DFT results

single copper adatom on Ru(0001) whose surface layer is a quarter Mo by DFT-PBEsol (remark: the same calculation in r2SCAN+rVV10 missed its lab check on metal adatoms; the added element's arrangement is assumed) => ΔE_ads from the free atom (negative = exothermic) -3.731 eV
Cl_1 on Cu(100) by DFT-PBEsol (remark: not checked against measurements) => ΔE_ads from the free atom (negative = exothermic) -3.765 eV
single ruthenium adatom on W(110) whose surface layer is a quarter Si by DFT-PBEsol (remark: the same calculation in r2SCAN+rVV10 missed its lab check on metal adatoms; the added element's arrangement is assumed) => ΔE_ads from the free atom (negative = exothermic) -7.330 eV
a single W adatom on Mo(110) under 1.5% of biaxial compression by RPBE (remark: the same calculation in r2SCAN+rVV10 missed its lab check on metal adatoms) => ΔE_ads from the free atom (negative = exothermic) -6.020 eV